According to r2SCAN+rVV10, Tb₂Te₃ in Fddd, orthorhombic has a shear modulus of 24 GPa and an elastic modulus (E) of 58 GPa.
At the DFT (r2SCAN) level, Ruddlesden–Popper SrNd₂Al₂O₇ (remark: 4f moments left out) shows a magnetic moment per atom of 0.00 μ_B/atom.
At the the study of adsorption in HSE06+D4 (starting from r2SCAN's structures) level, the (001) stannite-type CuZn₂InSe₄ surface shows a CO adsorption energy (HSE06+D4) of -0.26 eV.
At the RPBE level, the (10-1) surface of CdBiSb in P1 shows a surface energy γ of 0.14 J/m^2.
At the HSE06+D3 level, MgCd3S4 in Pmn21 shows a calculated energy band gap of 2.86 eV.
At the RPBE level, the (110) YCu surface in Pm3̄m, cubic (slab: large) shows a *H₂O adsorption energy ΔE from RPBE of -0.58 eV, a *NH₃ adsorption energy ΔE from RPBE of -0.63 eV and a ΔE_H₂O* − ΔE_NH₃* calculated with RPBE of 0.051 eV.
At the r2SCAN+rVV10 level, the (001) BiInSe surface in Pnma, orthorhombic shows an electron affinity (semilocal DFT) of 4.54 eV and an ionisation potential from a semi-local functional of 5.38 eV.
At the DFT (r2SCAN) level, the (21-31) surface of BaPd3Au2 in P6/mmm shows a WF of 4.08 eV.
At the DFT (r2SCAN) level, Pd₂CuH₂ in I4/mmm, tetragonal shows a heat of formation of -0.06 eV/atom.
At the DFT (r2SCAN) level, AgMg2AlTe4 in I-42m shows a shear modulus of 15 GPa and an elastic modulus (E) of 40 GPa.
According to DFT (r2SCAN), sillimanite (Al₂SiO₅) has a compression modulus of 174 GPa. When Al2SiO5 (Pnma) is measured, the bulk modulus is 170.8 GPa (sillimanite, 298 K, adiabatic, isotropic average).
At the r2SCAN+rVV10 level, Tl₂SiSe₃ in P1̄, triclinic shows a heat of formation of -0.55 eV/atom.
According to DFT (r2SCAN), the (001) Ti₃NiSi₃ surface in C2/m, monoclinic (no spin) has a WF of 4.20 eV.
At the r2SCAN+rVV10 level, the (101̄2) TiBe₂ surface in P6/mmm, hexagonal shows a WF of 3.99 eV.
According to DFT (r2SCAN), HfNiSi₂ in P4/nmm, tetragonal has an atomic volume of 14.8 Å3/atom.
At the DFT (r2SCAN) level, the (11̄1) Ag₂Mo₂O₇ surface in P1̄, triclinic shows a surface energy γ of 0.40 J/m^2.
According to DD-r2SCANH with spin-orbit coupling, δ-SrSiO₃ has a calculated energy band gap of 8.29 eV.
At the DFT (r2SCAN) level, the point defect Sᵢ in Ni₂Si₃ in P6₃/mmc, hexagonal (remark: with one Si atom pushed out of its site, with the framework broken) shows an Eb of one added S atom of -1.54 eV.
According to DFT (r2SCAN), alpha-Mn₂SiO₄ has a density of 4.17 g cm⁻³, an energy above the lowest-energy combination of other phases of -12 meV/atom and an atomisation energy per atom of 5.63 eV/atom. As measured, it has a density of 4.127 g/cm³ (olivine, from X-ray cell).
According to DFT (r2SCAN), the (101̄7) PrMg₂Ni₈Pd surface in R3̄m, rhombohedral has a surface energy γ of 1.78 J/m^2.
According to DFT (r2SCAN), BaPd₃Zn₂ in P6/mmm, hexagonal has a compression modulus of 97 GPa.
At the DFT (r2SCAN) level, Fe₂MoO₄ in Cm, monoclinic shows a compression modulus of 188 GPa.
At the the study of a defect (r2SCAN, against HSE06's band edges) level, the point defect Ta(Ag) in Ag₂GeSeS₂ in Cmc2₁, orthorhombic shows a ΔHf of the defect at EF = E_VBM + Eg/2 in its most favorable growth limit of 2.96 eV.
At the hybrid DFT (HSE06) level, Cs₂ZnSnTe₄ in I4̄2m, tetragonal shows a calculated energy band gap of 1.54 eV.